DFT results

Li substituting for Zn in NbPt9Zn2 in P4/mmm (1 in 4) was studied in r²SCAN+SOC (remark: doubtful: it includes the strain energy of another functional's geometry), where its substitution energy equals -0.1 eV.